DFT results

## bare TiN(100), surface Ti atom (bonded to 5 N, and to Cl of the adsorbate; 0.1 Å below the adsorbate-free surface's top heavy atom; one of 3 alike) beside intact adsorbed SiHCl3, coverage 0.86 per nm²
PBEsol ΔSCF on r2SCAN+rVV10 geometries results
remark: its lab check passed, but had no case like this; at best metastable, as a reacted form is lower
Ti 2p3/2 BE shift from the substrate signal: -0.01 eV